Formula  Symmetry  Functional  ρ<sub>calc</sub> [g/cm3]  Energy above the lowest-energy combination of other phases [meV/atom]  Cohesive energy [eV per atom]  Electronic density of states at the Fermi level N(E<sub>F</sub>) [per eV per atom]
Pu<sub>2</sub>Ni<sub>2</sub>Sn  No. 127  DFT-r2SCAN  12.13  33  4.21  1.31